When TlMgF3(100) (#221) is calculated with r²SCAN+rVV10, the depth of the valence band maximum below the vacuum level in semilocal DFT is 6.10 eV and the EA (semi-local DFT) is 1.53 eV.
When the (010) surface of Rb2LiAlAs2 (Ibam) is calculated with r²SCAN+rVV10, the depth of the valence band maximum below the vacuum level in semilocal DFT is 1.74 eV and the EA (semi-local DFT) is -0.11 eV.
We ran r²SCAN+rVV10 on ordered SnSe1.5S0.5(001) (#59) (remark: about 0.4 eV more on a face of like energy) and found that its depth of the valence band maximum below the vacuum level in semilocal DFT is 5.58 eV and its EA (semi-local DFT) is 4.99 eV.
We ran r²SCAN+rVV10 on K2CaSnO4(001) (#57) (remark: about 3.9 eV more on a face of like energy) and found that its depth of the valence band maximum below the vacuum level in semilocal DFT is 1.43 eV and its EA (semi-local DFT) is -1.96 eV.
When BaSrCdMoO6(001) (#4) (against: GaAs) is calculated with r²SCAN+rVV10 (remark: from the mean of two faces 2.3 eV apart; about 1.6 eV more on a face of like energy), the depth of the valence band maximum below the vacuum level in semilocal DFT is 5.27 eV and the EA (semi-local DFT) is 2.49 eV.
When Li2CaSiS4(100) (#121) is calculated with r²SCAN+rVV10, the depth of the valence band maximum below the vacuum level in semilocal DFT is 6.79 eV and the EA (semi-local DFT) is 3.75 eV.
When the (10-11) surface plane of Y2O2(CN2) (#164) is calculated with r²SCAN+rVV10, the depth of the valence band maximum below the vacuum level in semilocal DFT is 5.88 eV and the EA (semi-local DFT) is 1.62 eV.
When Hg(NO3)2(001) (#137) is calculated with r²SCAN+rVV10, the depth of the valence band maximum below the vacuum level in semilocal DFT is 8.22 eV and the EA (semi-local DFT) is 5.58 eV.
When Ba2HfO4(001) (#139) is calculated with r²SCAN+rVV10, the depth of the valence band maximum below the vacuum level in semilocal DFT is 3.92 eV and the EA (semi-local DFT) is 0.16 eV.
When the (112) surface of PbCr2Sn3O8(PO4)4 (P1) is calculated with r²SCAN+rVV10, the depth of the valence band maximum below the vacuum level in semilocal DFT is 8.45 eV and the EA (semi-local DFT) is 6.02 eV.
When the (21-31) surface of Be6HgH12 (R-3) (against: Si) is calculated with r²SCAN+rVV10, the depth of the valence band maximum below the vacuum level in semilocal DFT is 6.32 eV and the EA (semi-local DFT) is 2.24 eV.
We ran r²SCAN+rVV10 on ScClF2(010) (#63) and found that its depth of the valence band maximum below the vacuum level in semilocal DFT is 8.73 eV and its EA (semi-local DFT) is 4.34 eV.
We ran r2SCAN on the (001) surface plane of Lu2AgO3(OH) (#11) (against: InP) and found that its depth of the valence band maximum below the vacuum level in semilocal DFT is 5.14 eV and its EA (semi-local DFT) is 2.03 eV.
We ran r2SCAN on ordered Hf0.5Zr0.5O2(12-1) (#14) (against: InP) and found that its depth of the valence band maximum below the vacuum level in semilocal DFT is 7.46 eV and its EA (semi-local DFT) is 3.07 eV.
When CaSi2O5(100) (#14) (atoms: as cut) is calculated with r²SCAN+rVV10, the depth of the valence band maximum below the vacuum level in semilocal DFT is 2.52 eV and the EA (semi-local DFT) is -3.14 eV.
When Na2SO4(10-11) (#180) is calculated with r²SCAN+rVV10 (remark: a learned potential puts a cut that couldn't be used 0.06 J/m² lower), the depth of the valence band maximum below the vacuum level in semilocal DFT is 5.52 eV and the EA (semi-local DFT) is 0.37 eV.
We ran r²SCAN+rVV10 on ordered Ba0.5Ca0.5Te(10-14) (#166) and found that its depth of the valence band maximum below the vacuum level in semilocal DFT is 4.59 eV and its EA (semi-local DFT) is 2.83 eV.
We ran r²SCAN+rVV10 on SrB2O4(001) (#60) and found that its depth of the valence band maximum below the vacuum level in semilocal DFT is 6.36 eV and its EA (semi-local DFT) is 0.72 eV.
Experimentally, ZnGeAs2 (chalcopyrite, I-42d) has an electron affinity of 4.2 eV. We ran r²SCAN+rVV10 on chalcopyrite ZnGeAs2(110) (#122) (against: TiO2) and found that its depth of the valence band maximum below the vacuum level in semilocal DFT is 5.05 eV and its EA (semi-local DFT) is 4.37 eV.
When In(NO3)(OH)F(001) (#12) is calculated with r²SCAN+rVV10 (remark: the crystal distorts in a learned potential), the depth of the valence band maximum below the vacuum level in semilocal DFT is 7.91 eV and the EA (semi-local DFT) is 4.10 eV.
When the (112) surface of Cu2BeSiS4 (I-4) (against: water) is calculated with r²SCAN+rVV10 (remark: from the mean of two faces 0.9 eV apart; a learned potential puts a cut that couldn't be used 0.11 J/m² lower), the depth of the valence band maximum below the vacuum level in semilocal DFT is 6.37 eV and the EA (semi-local DFT) is 4.26 eV.
When RaBaCuScO3Te(001) (#129) is calculated with r²SCAN+rVV10, the depth of the valence band maximum below the vacuum level in semilocal DFT is 1.67 eV and the EA (semi-local DFT) is 0.24 eV.
We ran r²SCAN+rVV10 on LuAl2Te2S2(0001) (#166) (remark: about 2.3 eV less on a face of like energy) and found that its depth of the valence band maximum below the vacuum level in semilocal DFT is 7.38 eV and its EA (semi-local DFT) is 5.57 eV.
When Cs2HfI4Br2(11-1) (#12) is calculated with r²SCAN+rVV10 (remark: about 0.4 eV more on a face of like energy), the depth of the valence band maximum below the vacuum level in semilocal DFT is 5.76 eV and the EA (semi-local DFT) is 3.30 eV.